{"compound": "gas-phase reaction RuH2(PF3)4 → RuH2(PF3)3 + PF3", "method": "PBE0-D3(BJ)", "Ru-P distance to the leaving ligand in the reactant [Å]": 2.241, "total Wiberg-Mayer bond order to the leaving ligand": 0.65, "relaxed force constant of the bond that breaks [N/m]": 211, "Bader charge on the leaving ligand in the reactant [e]": 0.03, "electronic dissociation energy to unrelaxed fragments [kJ/mol]": 207}
{"compound": "gas-phase reaction Ru(PF3)4 → Ru(PF3)3 + PF3", "method": "PBE0-D3(BJ)", "Ru-P distance to the leaving ligand in the reactant [Å]": 2.236, "total Wiberg-Mayer bond order to the leaving ligand": 0.72, "relaxed force constant of the bond that breaks [N/m]": 191, "Bader charge on the leaving ligand in the reactant [e]": 0.03, "electronic dissociation energy to unrelaxed fragments [kJ/mol]": 217}
{"compound": "gas-phase reaction Ru(CO)4(PH3) → Ru(CO)4 + PH3", "method": "PBE0-D3(BJ)", "Ru-P distance to the leaving ligand in the reactant [Å]": 2.334, "total Wiberg-Mayer bond order to the leaving ligand": 0.41, "relaxed force constant of the bond that breaks [N/m]": 144, "Bader charge on the leaving ligand in the reactant [e]": 0.17, "electronic dissociation energy to unrelaxed fragments [kJ/mol]": 155}